Calculated properties

The (221) surface of Ti2TaSi2 in P4/mbm was studied in r²SCAN, where its surface energy equals 2.44 J/m2.
hexagonal ZrFe₃ in P6₃/mmc was studied in r²SCAN, where its largest atomic moment equals 2.68 μB, its magnetisation equals 1.23 T, its size of the spin polarisation at Fermi level equals 3 % and its lead of parallel spins over the best other order equals 195 meV per magnetic atom.
tetragonal Cs₃AgF₆ in I4/mmm was studied in AFQMC on cohesion (against r2SCAN), where its correction by AFQMC to the cohesive energy equals -0.08 eV per atom.
monoclinic BaBiF₅ in C2/c was studied in r2SCAN+rVV10, where its shear modulus equals 27 GPa and its Young's modulus equals 72 GPa.
Within PBEsol+DMFT at 600 K with a fixed double counting, paramagnetic, hexagonal TiMnSn₄ in P6₂22 is found to have a paramagnet's gap by DMFT of 0.0 eV, a largest instantaneous local moment along one axis by DMFT of 3.26 μB and a paramagnet's largest lasting local moment along one axis by DMFT of 2.97 μB.
Tl4SeI2 in Pbam was studied in HSE06, where its theoretical band gap equals 1.36 eV.
Within r²SCAN, cubic Ga₈As₇N in F4̄3m is found to have a shear modulus of 47 GPa and a Young's modulus of 117 GPa.
Within r²SCAN, cubic CaPb₇ (311) in Fm3̄m is found to have a surface energy of 0.41 J/m2.
Within r²SCAN, tetragonal Pt₄Si (111) in P4/nmm is found to have a work function of 5.21 eV.
Within r²SCAN, tetragonal MnPd₁₅Sn₄ (111) in P4/mmm is found to have a surface energy of 1.51 J/m2.
monoclinic Ra₃RuO₆ in C2/m was studied in HSE06, where its theoretical band gap equals 1.16 eV.
tetragonal Fe₅Al₃B₂ (210) in P4/mbm was studied in r²SCAN, where its surface energy equals 2.00 J/m2.